Crystal & System & Functional & Result \\
\hline
first transition state in aqueous cleavage of the Si-N bond of SiF$_3$-NHSi(NH$_2$)$_3$ (cluster model of silicon nitride) by HF with H$_3$O⁺ & 3 further explicit waters, etchant at 1 mol/L, its parts already together, associative path; at this point: Si-F forms and 2 H transfers & ωB97M-V/SMD//B3LYP-D4 & bond order (Wiberg) of the Si–N linkage to the departing fragment 0.82; q$_{IAO}$(central Si) 2.06 e; IAO charge on the leaving N -1.20 e; Si-F WBO (bond being formed) 0.12 \\
intermediate in the aqueous cleavage of the Si-N bond of Si(OH)3-NHSiH3 (a cluster model of silicon nitride) by acid hydrolysis with H3O⁺ & 1 further explicit water, etchant at 1 mol/L, associative path; at this point: adduct & ωB97M-V/SMD//B3LYP-D4 & bond order (Wiberg) of the Si–N linkage to the departing fragment 0.46; q$_{IAO}$(central Si) 1.88 e; IAO charge on the leaving N -0.94 e \\